Computed values

When Al on Si's site next to interstitial Co in diamond cubic Si (Fd-3m) (charge 0, spin 1, about C3v symmetry, nucleus: Si with 3 Si at 2.35 Å, 1 Al at 2.47 Å and 1 Co at 2.70 Å, 2.7 Å from the atom with the most spin, mean of 3 alike) is calculated with r²SCAN on HSE06 geometries, the Voronoi atomic spin population ρ is 0.015 electrons.